{"compound": "a-GaZnO (Ga:Zn = 1:1)", "system": "O atom (bonded to 2 Ga and 1 Zn; 3.89 Å from the defect) at interstitial H (charge -1; as H on metal; nearest metals Ga at 1.6 Å, Zn at 2.4 Å, Ga at 3.0 Å, Ga at 3.2 Å and Zn at 3.3 Å)", "method": "HSE06 on r2SCAN geometries", "remark": "such values missed their lab check; a learned potential made the glass; usually not the lowest form at this charge", "¹⁷O NMR quadrupolar coupling parameter C_Q [MHz]": 4.18}
{"compound": "Al(N(CH₃)₂)2Br surface species on the Al-terminated (110) facet of Al₃Ta", "method": "detailed balance with unit sticking on RPBE//rev-vdW-DF2", "remark": "the same calculation in rev-vdW-DF2 missed its lab check on binding energies", "log10 k_des (s⁻¹) at 200 °C": 4.2, "log10 k_des (s⁻¹) at 300 °C": 6.9, "log10 k_des (s⁻¹) at 400 °C": 8.8}
{"compound": "tetragonal (P42/nmc) HfO2 with uncompensated vacancies on 3.12% of the O sites", "system": "clamped to the polar phase's (001) plane at -2% biaxial strain, in its own lowest orientation, Hf32O62 cell", "method": "LDA", "remark": "not checked against measurements", "shortest lattice parameter of the pseudocubic cell [angstrom]": 4.874, "middle pseudocubic lattice parameter [angstrom]": 5.079, "longest pseudocubic axis [angstrom]": 5.113}
{"compound": "CH₃* → CH₂* + H* on CH₃-precovered Mo(110) (7.1 CH₃/nm²)", "system": "1.12 nm² surface supercell", "method": "harmonic transition-state theory on r2SCAN+rVV10//rev-vdW-DF2", "remark": "the same calculation in rev-vdW-DF2 missed its lab check on clean surfaces' barriers; the layer rearranges into a higher form than its reference, and a lower one may exist", "log10 of the backward rate constant in site⁻¹ s⁻¹ at 300 °C and unit coverages": 3.6}